In₄NbS₂ in P3̄m1, trigonal / r2SCAN+rVV10 / mass per unit volume 6.34 g cm⁻³ / E_hull (compound itself excluded from the hull) 44 meV atom⁻¹ / cohesive energy per atom 3.92 eV per atom / DOS at the Fermi level 0.48 per eV per atom
Sc₄P₃ in R3̄m, rhombohedral / r²SCAN / mass per unit volume 3.19 g cm⁻³ / E_hull (compound itself excluded from the hull) 72 meV atom⁻¹ / cohesive energy per atom 5.18 eV per atom / DOS at the Fermi level 0.31 per eV per atom